DFT results

Q: What does rev-vdW-DF2 give for Al(MeCp) adsorbed on Al/Sc-terminated Al3Sc(111)?
A: The shortest bond between an Al atom of the adsorbate and an Al atom of the surface is 2.69 Å, the maximum Al–C bond distance in the adsorbate is 2.29 Å and the maximum C–C bond distance in the adsorbate is 1.50 Å.

Q: What does rev-vdW-DF2 give for Al(C2H5)2Cl adsorbed on Al-terminated Al3Ta(110) (remark: some starts fell apart, so it may be short-lived)?
A: The shortest bond between an Al atom of the adsorbate and an Al atom of the surface is 2.72 Å, the d(Al_ads–Ta_surf), shortest is 2.76 Å, the d(C_ads–Al_surf), shortest is 2.12 Å, the d(Cl_ads–Al_surf), shortest is 2.40 Å, the maximum Al–C bond distance in the adsorbate is 2.44 Å and the maximum C–C bond distance in the adsorbate is 1.54 Å.